Simulation summary

gaseous GeCl3(NCO)⁻ (doublet, anion of: trichloro(isocyanato)germane) was studied in ωB97X-D3(BJ), where its largest Cl–Ge–N bond angle equals 100 deg.

Within ωB97X-D3(BJ), gaseous GeCl3(NHMe)⁻ (doublet, anion of: trichloro(methylamino)germane) is found to have a largest Cl–Ge–N bond angle of 104 deg.

Within ωB97X-D3(BJ), gaseous GeCl3(NH2) (name: aminotrichlorogermane) is found to have a largest Cl–Ge–N bond angle of 115 deg.